Q: What does r2SCAN+rVV10//rev-vdW-DF2 give for the dissociation of adsorbed SiF<sub>2</sub>CH<sub>3</sub> into adsorbed SiFCH<sub>3</sub> and F on Ru(0001) (remark: not checked against measurements)?
A: The Δ<sub>r</sub>E for separately adsorbed species is 0.71 eV.

Task: estimate the HSE06 on r2SCAN geometries result for an In atom (bonded to 6 O; 3.63 Å from the defect) at an O vacancy holding two H (charge +2; as one H on metal and a hydroxyl; the missing O was bonded to 1 In and 2 Zn; nearest metals Zn at 1.9 Å, In at 2.2 Å, Zn at 2.4 Å, In at 3.1 Å and Zn at 3.6 Å) in amorphous phase of In-Ga-Zn-O with 2:1:3 cation stoichiometry (remark: such values missed their lab check, which had only other elements; a learned potential made the glass).
Answer: C_Q(¹¹⁵In) -174 MHz

Task: estimate the HSE06 on r2SCAN geometries result for an O atom (bonded to 2 In and 1 Ga; 2.60 Å from the defect) at interstitial H (charge -1; as H on metal; nearest metals Zn at 1.7 Å, Ga at 1.8 Å, In at 2.6 Å, Ga at 3.2 Å and Zn at 3.2 Å) in amorphous phase of In-Ga-Zn-O with 3:1:2 cation stoichiometry (remark: such values missed their lab check; a learned potential made the glass; usually not the lowest form at this charge).
Answer: ¹⁷O quadrupolar coupling constant C_Q 5.93 MHz

Q: What does rev-vdW-DF2 give for the band of the bend of SiH bonded to Ge (one mode per cell) at the reacting site after the step SiH3* → SiH* + H2(g) (at two bonded surface atoms (Ge-SiH3 and Ge-H)) on otherwise H-terminated Ge(110) (1.4 nm² supercell) (remark: the product may have lower forms)?
A: The harmonic vibrational wavenumber ν̃ is 513 cm⁻¹.

Q: What does r2SCAN+rVV10 give for the reaction H2O(g) → O(surface) + H2(g) on TiN(100) slab, initially bare, with O surface coverage of 11.2 atoms per square nanometre (surface unit cell of 0.71 nm²) (remark: not checked against measurements; a rebuilt layer, which a real surface needn't reach; the slab may be too thin)?
A: The coverage-averaged reaction energy, 0 → this coverage is -0.86 eV.

Q: What does transition-state theory on optB88-vdW//r2SCAN+rVV10 give for the reaction RuCp2 → C10H9Ru* + H* (by C-H scission; RuCp2 = bis(cyclopentadienyl)ruthenium) at a full inhibitor layer of acetylacetone (enol) (bound by Hacac → C5H7O2* + ½ H2; 2.7 per nm²) on bare Cu(111) (1.48 nm² cell, gas at 10 Pa) (remark: not checked against measurements; the inhibitors move aside, over an unknown barrier; with estimated vibrations)?
A: The k<sub>B</sub> T² d ln k/dT for the reaction from the adsorbed state at 250 °C is 1.53 eV, the log k (base 10, k in s⁻¹) for the surface reaction from the adsorbed state at 250 °C is -2.0, the log10 k<sub>r</sub> (reverse reaction, k<sub>r</sub> in s⁻¹) at 250 °C is 6.5 and the base-10 logarithm of the reactive sticking coefficient, 250 °C is -13.0.

Q: What does ωB97M-V/SMD//B3LYP-D4 with 12 explicit outer waters and a learned potential's vibrations give for the aqueous conversion of [Pb(NO3)(H2O)4]⁺ (square pyramidal, singlet, ligand bound by 1 O) to [Pb(NO3)(H2O)5]⁺ (capped trigonal prismatic, singlet, ligand bound by 2 O) (balanced by liquid water; ligand, in any protonation state: nitrate) (remark: not checked against measurements; unsure by about 10 kJ/mol)?
A: The ΔG⦵ at 25 °C is 7.0 kJ/mol.

Task: estimate the r2SCAN+rVV10 result for Si(nPr)(OMe)3 adsorbed on bare Co(0001) (adsorbed without dissociation, 0.68/nm²).
Answer: net QTAIM charge of the adsorbate -0.05 e, adsorbate-induced work function change -1.14 eV and size of the Hirshfeld-partitioned spin moment on the adsorbed species 0.07 Bohr magnetons

Task: estimate the optB88-vdW//rev-vdW-DF2 result for the bond scission of adsorbed CH3CNC that gives CH2CNC* and H* on rhodium (111) (remark: not checked against measurements).
Answer: Δ<sub>r</sub>E for separately adsorbed species 0.10 eV

Task: estimate the rev-vdW-DF2 result for cyclo[CH2CH2CH2CH2CH] adsorbed on Si-terminated C49-TiSi2(021) (axes a < c < b) (remark: this method missed its lab check).
Answer: E<sub>f</sub> (vs. CH<sub>4</sub>(g), H<sub>2</sub>(g)) 2.99 eV

Q: What does DD-PBE0 on HSE06 geometries give for Sn<sub>Zr</sub> in monoclinic zirconia (charge +1, spin 1/2, about C1 symmetry, nucleus: Zr with 7 O at 2.04 to 2.25 Å, 2.22 Å from the atom with the most spin)?
A: The ⁹¹Zr quadrupole coupling constant C<sub>Q</sub> is -17.0 MHz and the atomic spin population (Voronoi partitioning) is -0.012 electrons.

Q: What does PBE0-D3(BJ)//ωB97X-D3(BJ) give for the gas-phase dissociative ionization e⁻ + HNiPr2 → (CH3)2CHNHC(CH3)2 + H⁺ + 2 e⁻ (parent molecule: diisopropylamine)?
A: The thermochemical threshold at 0 K is 17.21 eV.

Q: What does harmonic transition-state theory on rev-vdW-DF2 give for the splitting of surface-bound SiOC(CH<sub>3</sub>)(CHC(CH<sub>3</sub>)(O)) into surface-bound acac and one Si adatom on the (211) face of Ir (acac: acetylacetonate) (remark: this method missed its lab check on barriers; a much lower path may exist; an earlier saddle may be higher; no saddle, and the path may rise further)?
A: The log10 k<sub>fwd</sub> (s⁻¹) at 200 °C is -0.3, the log10 k<sub>fwd</sub> (s⁻¹) at 300 °C is 2.1, the log10 k<sub>fwd</sub> (s⁻¹) at 400 °C is 3.8 and the log10 of the reverse rate constant in s⁻¹ at 300 °C, per site at unit coverages is 2.7.

Task: estimate the LAK on r2SCAN geometries result for an O atom (bonded to 2 In and 2 Ga; to 1 In and 2 Ga without the defect; 3.51 Å from the defect) at an O vacancy holding two H (charge +2; as one H on metal and a hydroxyl; the missing O was bonded to 1 In and 2 Ga; nearest metals Ga at 1.8 Å, Ga at 1.9 Å, In at 2.4 Å, Ga at 3.4 Å and In at 3.8 Å) in amorphous oxide of In and Ga in the atomic ratio 1:1 (remark: such values missed their lab check; a learned potential made the glass).
Answer: ¹⁷O quadrupolar coupling constant C_Q -2.75 MHz

Q: What does scalar-relativistic r2SCAN give for a single gas-phase pair of neutral K and Ge atoms (potassium projectile, germanium target at rest, energies in the laboratory system, classical scattering by the repulsive branch of the lowest state identified) (remark: not checked against measurements)?
A: The S<sub>n</sub> at 154 eV is 266 eV Å², the S<sub>n</sub> at 461 eV is 458 eV Å², the S<sub>n</sub> at 1538 eV is 753 eV Å² and the S<sub>n</sub> at 4615 eV is 1110 eV Å².

Q: What does CCSD(T) with measured sublimation enthalpies give for the reaction 4 MoOCl3(g) + 8 HCOOH(g) → Mo(s) + 3 MoCl4(g) + 8 CO2(g) + 4 H2(g) + 4 H2O(g)?
A: The heat of reaction at 298 K (ΔH) is -2.02 eV.